Formula & System & Theory & Remark & Harmonic free energy of adsorption at 10 Pa and 200 °C [eV] & Harmonic free energy of adsorption at 10 Pa and 300 °C [eV] & Harmonic free energy of adsorption at 10 Pa and 400 °C [eV] \\
\hline
CH$_3$C(CH$_2$)CH$_3$ on N-terminated ε-TaN(10$\bar{1}$1) & - & rev-vdW-DF2 & this method missed its lab check on binding energies & -0.57 & -0.28 & 0.00 \\
CH$_3$NCCH$_2$/Ru(10$\bar{1}$1) & - & r²SCAN+rVV10//rev-vdW-DF2 & the same calculation in rev-vdW-DF2 missed its lab check on binding energies & -2.36 & -2.06 & -1.76 \\
SiI$_4$ on Ni-terminated delta-Ni$_2$Si(100) (axes b < a < c) & - & RPBE//rev-vdW-DF2 & the same calculation in rev-vdW-DF2 missed its lab check on binding energies; some starts fell apart, so it may be short-lived & 0.71 & 0.97 & 1.24 \\
CH$_3$CHO/Mo(110) & - & RPBE//rev-vdW-DF2 & the same calculation in rev-vdW-DF2 missed its lab check on binding energies & 0.19 & 0.46 & 0.73 \\
MeCpH adsorbed on Al/Sc-terminated Al3Sc(111) & MeCpH: 1-methylcyclopentadiene & rev-vdW-DF2 & this method missed its lab check on binding energies & 0.11 & 0.39 & 0.67 \\
CpH adsorbed on Si-terminated hexagonal MoSi2(10-11) & - & r²SCAN+rVV10//rev-vdW-DF2 & the same calculation in rev-vdW-DF2 missed its lab check on binding energies & -0.17 & 0.11 & 0.38 \\
AlBr$_2$I adsorbed on an aluminum-terminated γ-TiAl(110) slab & - & r²SCAN+rVV10//rev-vdW-DF2 & the same calculation in rev-vdW-DF2 missed its lab check on binding energies; the slab's lower magnetic state isn't used & -0.94 & -0.67 & -0.41 \\
CH$_3$OH/Rh(211) & - & r²SCAN+rVV10//rev-vdW-DF2 & the same calculation in rev-vdW-DF2 missed its lab check on binding energies; the slab's lower magnetic state isn't used & 0.18 & 0.41 & 0.63 \\
H2O adsorbed on Si-terminated MnP-type RhSi(011) (axes b < a < c) & - & r²SCAN+rVV10//rev-vdW-DF2 & the same calculation in rev-vdW-DF2 missed its lab check on binding energies & 0.34 & 0.56 & 0.77 \\
TiCl$_4$ adsorbed on the TiSi$_2$ (131) facet terminated by silicon and titanium (C54 structure, a axis shortest, c axis longest) & - & optB88-vdW//rev-vdW-DF2 & the same calculation in rev-vdW-DF2 missed its lab check on binding energies & -1.91 & -1.64 & -1.38 \\
[CH3][N]1[SiH]2[N]([CH3])[C]12[CH3] adsorbed on Ir(111) & - & RPBE//rev-vdW-DF2 & the same calculation in rev-vdW-DF2 missed its lab check on binding energies; a pose with a barely broken bond is lower; some starts fell apart, so it may be short-lived & -0.32 & 0.04 & 0.39 \\
adsorbed CH$_3$CCH on Al/Co-terminated CoAl(110) & - & optB88-vdW//rev-vdW-DF2 & the same calculation in rev-vdW-DF2 missed its lab check on binding energies & -1.46 & -1.19 & -0.93 \\
cyclic CH(SiH$_3$)CHCHCHCH adsorbed on Si-terminated Mo$_3$Si(110) & - & rev-vdW-DF2 & this method missed its lab check on binding energies & -0.57 & -0.25 & 0.05 \\
adsorbed N$_2$ on Co/Si-terminated CoSi$_2$(110) & - & RPBE//rev-vdW-DF2 & the same calculation in rev-vdW-DF2 missed its lab check on binding energies & 0.81 & 1.03 & 1.25 \\
Al(C$_2$H$_5$)Cl$_2$ adsorbate on the aluminum-terminated (001) face of θ-CuAl$_2$ & - & RPBE//rev-vdW-DF2 & the same calculation in rev-vdW-DF2 missed its lab check on binding energies & 0.50 & 0.77 & 1.03 \\
adsorbed SiO on Si-terminated Mo$_5$Si$_3$(110) & - & rev-vdW-DF2 & this method missed its lab check on binding energies & -1.07 & -0.82 & -0.57 \\